DFT results

When a Ru dopant on a Ni site (site 1 of 3) in Pt5Ni3Si8 (Pm) (1 in every 6 substituted) is calculated with vdW-DF-C09, the near-Fermi-level density of states (DOS, window half-width ≈ 0.4 eV) is 0.248 states/eV per atom. We ran r²SCAN on Nb3MoN4 (P-6m2) and found that its near-Fermi-level density of states (DOS, window half-width ≈ 0.4 eV) is 0.318 states/eV per atom. We ran GFN1-xTB (tight binding) on neutral Ge on the C site (site 1 of 3) in Ge8Si5C3 (Cm) (periodic cell with 48 atoms) and found that its near-Fermi-level density of states (DOS, window half-width ≈ 0.4 eV) is 0.158 states/eV per atom. When neutral Al on the Nb site in TiAlNb2C4 (P-1) (periodic cell with 32 atoms) is calculated with LDA (VWN), the near-Fermi-level density of states (DOS, window half-width ≈ 0.4 eV) is 0.217 states/eV per atom. When Zr10AlSn5 (Amm2) (far configuration) is calculated with rVV10, the near-Fermi-level density of states (DOS, window half-width ≈ 0.4 eV) is 0.647 states/eV per atom. When a neutral Co-site vacancy in W3CoB3 (Cmcm) (periodic cell with 42 atoms) is calculated with BEEF-vdW, the near-Fermi-level density of states (DOS, window half-width ≈ 0.4 eV) is 0.386 states/eV per atom. We ran GGA-PBEsol on a Zn dopant on a Ga site in BaAgGaGe2 (I-4m2) (1 in every 5 substituted) and found that its near-Fermi-level density of states (DOS, window half-width ≈ 0.4 eV) is 0.278 states/eV per atom. When an In dopant on a Pd site (next to 3 Ga and 6 La) in LaPdGa (P-62m) (16.7% In-doped) is calculated with r²SCAN+SOC, the near-Fermi-level density of states (DOS, window half-width ≈ 0.4 eV) is 0.596 states/eV per atom.